Calculated properties

crystal & symmetry & system & functional & remark & result \\
\hline
YPd2Sb & Fm-3m & - & PBEsol+SOC & - & near-Fermi-level density of states (DOS, window half-width ≈ 0.2 eV) 0.309 states/eV per atom; mean carrier speed at the Fermi energy 5.510 10⁵ m/s \\
LaNiPtSn2 & P4/nmm & - & LDA & - & near-Fermi-level density of states (DOS, window half-width ≈ 0.2 eV) 0.589 states/eV per atom \\
CaAg2Ge2 & I4/mmm & - & AM05 & - & near-Fermi-level density of states (DOS, window half-width ≈ 0.2 eV) 0.294 states/eV per atom \\
MgScHf & I4mm & - & PBEsol & - & near-Fermi-level density of states (DOS, window half-width ≈ 0.2 eV) 0.778 states/eV per atom; mean carrier speed at the Fermi energy 2.751 10⁵ m/s; polycrystalline shear modulus in the Voigt-Reuss-Hill approximation 39.40 GPa; modulus of elasticity (Hill average) 98.21 GPa; elastic constant C11 124.9 GPa; elastic constant C12 27.78 GPa \\
PbCd4S3Se2 & I4mm & - & HSE06 & - & near-Fermi-level density of states (DOS, window half-width ≈ 0.2 eV) 0.047 states/eV per atom \\
SrMg2Ag4 & I4/mmm & +2% uniaxial strain along [110] & HSE06 & doubtful & near-Fermi-level density of states (DOS, window half-width ≈ 0.2 eV) 0.220 states/eV per atom \\
Zr2V2B3 & C2/m & +2% biaxial strain in the (010) plane & r2SCAN & - & near-Fermi-level density of states (DOS, window half-width ≈ 0.2 eV) 0.635 states/eV per atom; E_strain 8.825 meV/atom; average in-plane normal stress (+ tensile, − compressive) 5.013 GPa \\
Mn2FeSi & I4/mmm & - & vdW-DF & doubtful & near-Fermi-level density of states (DOS, window half-width ≈ 0.2 eV) 0.793 states/eV per atom; spin polarization near EF 90.77 %; largest on-site spin moment 2.284 Bohr magnetons \\